Computed values

[DFT-r2SCAN] AgCu2In (F-43m, cubic), at p = 8 GPa: electronic density of states near the Fermi level (within about 0.2 eV) = 0.247 states/eV per atom, average band velocity magnitude at EF = 13.65 10⁵ m/s